DFT results

[r2SCAN] magnesium zirconium ruthenium silicide MgZr2Ru5Si2 (space group P4/mbm, No. 127): ε1 at 633 nm = 9.5, Im(ε) at 633 nm = 22
[r2SCAN] Na2AgNbSe4 (space group I-42m): mean Bader effective charge QB of Na = 0.87 e, mean Bader effective charge QB of Ag = 0.31 e, mean Bader effective charge QB of Nb = 1.70 e, mean Bader effective charge QB of Se = -0.94 e
[r²SCAN+rVV10] Ag2HgSiTe4 (space group I-42m): E above hull = 15 meV/atom, cohesive energy (E_coh) = 2.84 eV/atom, crystallographic density Dx = 6.40 g/cc, SOC-corrected formation energy = -0.094 eV/atom
[r2SCAN] palladium aluminum phosphide Pd6Al2P (space group P-62m, No. 189): ⟨ε2^inter⟩ (800–2500 nm) = 27
[r²SCAN+rVV10] potassium plutonium zirconium telluride K3Pu2ZrTe6 (space group C2/m, No. 12): per-atom electron population of the occupied K(3p) states = 6.0, band center ε_3p − E_VBM of occupied K states = -14.85 eV, per-atom electron population of the occupied Pu(6d) states = 2.0, per-atom electron population of the occupied Pu(5f) states = 5.5, band center ε_5f − E_VBM of occupied Pu states = -0.92 eV, per-atom electron population of the occupied Zr(4d) states = 2.7
[r²SCAN+rVV10] Ba2Ca2Bi2S (space group I4/mmm): ∂Eg/∂p = -48.9 meV/GPa, calculated ∂Eg/∂(ln V) = 1.78 eV, calculated rate of change of the minimum vertical gap with the natural logarithm of volume = 1.78 eV, bulk modulus (K) = 36.5 GPa
[r²SCAN+rVV10] Cs2SnSe2S (space group C2/m, No. 12): average QTAIM atomic volume of Cs = 40.5 Å^3, average QTAIM atomic volume of Sn = 20.5 Å^3, average QTAIM atomic volume of Se = 45.5 Å^3, average QTAIM atomic volume of S = 36.6 Å^3
[r2SCAN] yttrium ruthenium palladium carbide Y2RuPdC (space group P4/mmm, No. 123): nearest-neighbour bond length d(Ru–C) = 1.91 Å, nearest-neighbour bond length d(Y–C) = 2.47 Å, nearest-neighbour bond length d(Y–Pd) = 3.13 Å
[r2SCAN] sodium actinium gold oxide NaAc4AuO8 (space group Cmmm, No. 65): mean atomic volume = 16.6 Å³/atom
[r2SCAN] TiNiRuRh intermetallic (space group Pmmm, No. 47): λ at the reflectance dip = 720 nm, minimum reflectance of the dip = 62 %
[r²SCAN+rVV10 shifted to the HSE06 gap] U2H2BrCl3 (space group P3m1, No. 156): n(0) = 2.10, optical dielectric constant = 4.42, optical constant n at 589 nm = 2.26, long-wavelength birefringence = 0.206, refractive-index anisotropy at 589 nm = 0.324, direct-transition absorption onset at α = 1 × 10⁴ cm⁻¹ = 2.38 eV
[r2SCAN] lanthanum gadolinium oxide (space group Pnma, No. 62): per-atom electron population of the occupied La(5d) states = 1.2, band center ε_5d − E_VBM of occupied La states = -1.90 eV, per-atom electron population of the occupied La(4f) states = 0.2, band center ε_4f − E_VBM of occupied La states = -1.13 eV, per-atom electron population of the occupied Gd(5d) states = 1.2, band center ε_5d − E_VBM of occupied Gd states = -2.02 eV
[r2SCAN] BaInSn4 (space group Immm): elastic modulus c11 = 76.7 GPa, elastic modulus c12 = 21.7 GPa, elastic modulus c13 = 29.0 GPa, elastic modulus c22 = 75.6 GPa, elastic modulus c23 = 18.2 GPa, elastic modulus c33 = 47.7 GPa
[r2SCAN] NaTbSiS4 (space group P21/m, No. 11): me*[010] = 0.63 mₑ, me* (6° from [100]) = 0.82 mₑ, electron effective mass at 6° from c* = 7.2 mₑ
[r2SCAN] Sc8Co2In intermetallic (space group C2/m, No. 12): nearest-neighbour bond length d(Sc–Co) = 2.51 Å, nearest-neighbour bond length d(Sc–In) = 3.10 Å
[r2SCAN] titanium iron arsenide Ti2FeAs (space group P21/m, No. 11): elastic modulus c44 = 111 GPa, elastic modulus c55 = 64.5 GPa, elastic modulus c66 = 99.7 GPa, elastic modulus c15 = -18.2 GPa, elastic modulus c25 = 16.2 GPa, elastic modulus c35 = -17.5 GPa
[r²SCAN+rVV10] UHICl (space group R3m): magnetic moment = 0.00 μB per atom
[r2SCAN] V6CrNi (space group Cmmm): density of electronic states at εF = 0.89 per eV per atom
[r2SCAN] Ti3PdZn2 (space group Pmmm): mean atomic volume = 15.4 Å³/atom
[r2SCAN] Cu2ZrTe2Se (space group C2/m, No. 12): bulk modulus = 46 GPa
[r²SCAN+rVV10] Cu2CdGeTe2Se2 (space group C2, No. 5): average QTAIM atomic volume of Cu = 16.1 Å^3, average QTAIM atomic volume of Cd = 22.6 Å^3, average QTAIM atomic volume of Ge = 18.9 Å^3, average QTAIM atomic volume of Te = 35.6 Å^3, average QTAIM atomic volume of Se = 29.1 Å^3
[r2SCAN] K3IF8 (space group I4/mmm, No. 139): mean atomic volume = 16.6 Å³/atom
[r2SCAN] SrMg3Ir (space group P4/nmm): 450 nm reflectance = 47 %, 550 nm reflectance = 44 %, 633 nm reflectance = 40 %, 650 nm reflectance = 38 %
[r²SCAN+U] strontium lanthanum vanadium oxide Sr2LaV3O9 (space group C2/m, No. 12): elastic shear modulus = 108 GPa, tensile modulus = 270 GPa, Poisson's ratio ν = 0.26, crystallographic density Dx = 5.80 g/cc, bulk modulus (K) = 185 GPa, universal anisotropy index (5G_V/GR + KV/KR − 6) = 0.01
[r2SCAN] HfCr2Ga4 (space group I4/mmm): mean Bader effective charge QB of Hf = 1.37 e, mean Bader effective charge QB of Cr = 0.49 e, mean Bader effective charge QB of Ga = -0.59 e
[r2SCAN] Mg2Zr2Ti intermetallic (space group I4/mmm, No. 139) (remark: metallic, and in good metals electrons carry most of the heat): ratio of bulk modulus to shear modulus = 1.66, longitudinal acoustic velocity = 5.34 km/s, transverse sound velocity = 3.09 km/s, average sound speed v_avg = 3.42 km/s, Debye temperature = 365 K, minimum lattice thermal conductivity κ_min = 0.82 W m⁻¹ K⁻¹
[r²SCAN+U] NaCr(CO3)(SO4) (space group P21, No. 4): me* (DOS) = 9.1 mₑ, conduction-band effective DOS at 300 K = 6.9e+20 cm⁻³, energy distance to the next-lowest conduction band with the same spin orientation = 0.12 eV, hole effective mass mp* = 13 mₑ, mdh* = 13 mₑ, effective valence band density of states (300 K) = 1.2e+21 cm⁻³
[r2SCAN] potassium palladium fluoride K6PdF12 (space group R-3, No. 148): calculated band gap of the insulating spin channel = 2.94 eV
[r2SCAN] Na3TmSi2O7 (space group P63, No. 173): conduction-band effective mass parallel to the ab plane = 0.53 mₑ, effective electron mass in the c direction = 0.51 mₑ
[r²SCAN+rVV10] Y2Cl3 (space group C2/m): ratio of bulk modulus to shear modulus = 1.63, longitudinal acoustic velocity = 4.24 km/s, transverse sound velocity = 2.46 km/s, average sound speed v_avg = 2.73 km/s, Debye temperature = 276 K, minimum lattice thermal conductivity κ_min = 0.59 W m⁻¹ K⁻¹
[r²SCAN+U+rVV10] Cr3SeI7 (space group P3m1, No. 156): average QTAIM atomic volume of Cr = 11.7 Å^3, average QTAIM atomic volume of Se = 31.9 Å^3, average QTAIM atomic volume of I = 40.0 Å^3
[r2SCAN] Cs3Ca2CdF9 (space group P-3m1): average QTAIM atomic volume of Cs = 32.2 Å^3, average QTAIM atomic volume of Ca = 11.5 Å^3, average QTAIM atomic volume of Cd = 14.0 Å^3, average QTAIM atomic volume of F = 15.6 Å^3